rhombohedral AlLaO₃, interstitial P atom, in the lowest-energy configuration along its migration path by DFT-PBEsol (remark: rough, as the host's stress is far from linear; depends on the cell's size; a rival form or path lies close; not checked against measurements) => relaxation volume in charge state -1 with the Fermi level at the valence band maximum 29.0 Å^3, Ω_rel for q = -1 with E_F at the conduction-band minimum 30.2 Å^3